Calculated properties

crystal & symmetry & functional & density [g/cm³] & energy above competing phases [meV/atom] \\
\hline
Ca4Bi2Te3Cl2 & P-3m1 & optB86b-vdW & 4.81 & 56 \\